Simulation summary

Al2MgO4 spinel (Fd-3m), Mo_{Mg}, 1 in 8 / PBEsol / net spin magnetisation per cell: 4 Bohr magnetons / largest on-site spin moment: 2.210 Bohr magnetons
scheelite-type BiLiF4, S_{F}, 1 in 16 / PBEsol / net spin magnetisation per cell: 1 Bohr magnetons / largest on-site spin moment: 0.654 Bohr magnetons
Cu3N (Pm-3m), Cr substituting for Cu, 8.33% Cr / LDA (remark: doubtful: the moment doesn't fit the electron count, so bands are partly filled on this k-mesh) / net spin magnetisation per cell: 3.618 Bohr magnetons / largest on-site spin moment: 2.727 Bohr magnetons
SnCu2Cl6 (R3), Cd_{Cu} (site 2 of 2), 1 in 8 / r2SCAN+D3(BJ) / net spin magnetisation per cell: 1 Bohr magnetons / largest on-site spin moment: 0.216 Bohr magnetons
TiZr2Se6 (P-3m1), vanadium at the zirconium position, 1 in 8 / r2SCAN+D3(BJ) (remark: doubtful: the moment doesn't fit the electron count, so bands are partly filled on this k-mesh) / net spin magnetisation per cell: 1.289 Bohr magnetons / largest on-site spin moment: 1.547 Bohr magnetons
In3Al4As7 (Cm), O substituting for As (site 1 of 7), 1 in 21 / r2SCAN+D4 (remark: doubtful: the moment doesn't fit the electron count, so bands are partly filled on this k-mesh) / net spin magnetisation per cell: 0.875 Bohr magnetons / largest on-site spin moment: 0.179 Bohr magnetons
Li2SrAsH (Cmcm), neutral Sr vacancy, 40-atom cell / r2SCAN+rVV10 (remark: doubtful: the moment doesn't fit the electron count, so bands are partly filled on this k-mesh) / net spin magnetisation per cell: 0.667 Bohr magnetons / largest on-site spin moment: 0.066 Bohr magnetons
IrWHf2O8 (Cmmm), neutral O_{i}, 24-atom cell / r2SCAN+D3(BJ) / net spin magnetisation per cell: 0.000 Bohr magnetons / largest on-site spin moment: 0.000 Bohr magnetons
monoclinic TaLaO4, Ba_{La}, 1 in 4 / PBEsol / net spin magnetisation per cell: 1 Bohr magnetons / largest on-site spin moment: 0.138 Bohr magnetons
OsRuSrO6 (P312), N_{O}, 16.7% N / OFR2 / net spin magnetisation per cell: 1 Bohr magnetons / largest on-site spin moment: 1.039 Bohr magnetons
fergusonite NbLuO4, Pt_{Lu}, 1 in 4 / r2SCAN / net spin magnetisation per cell: 1 Bohr magnetons / largest on-site spin moment: 0.559 Bohr magnetons
AlSr2O3H (I4mm), neutral v_{H}, 35-atom cell / PBEsol / net spin magnetisation per cell: 1 Bohr magnetons / largest on-site spin moment: 0.039 Bohr magnetons
V4PS8 (F-43m), In_{V}, 1 in 8 / PBEsol (remark: doubtful) / net spin magnetisation per cell: 0.754 Bohr magnetons
zinc blende MgTe, Ag_{Mg}, 1 in 27 / r2SCAN / net spin magnetisation per cell: 1 Bohr magnetons / largest on-site spin moment: 0.119 Bohr magnetons
LuYLa2O6 (P21/c), Mg_{Lu}, 1 in 4 / r2SCAN+rVV10 / net spin magnetisation per cell: 0.954 Bohr magnetons / largest on-site spin moment: 0.079 Bohr magnetons
tetragonal TiPbO3 (P4mm), Re_{Pb}, 1 in 8 / PBEsol / net spin magnetisation per cell: 3 Bohr magnetons / largest on-site spin moment: 1.289 Bohr magnetons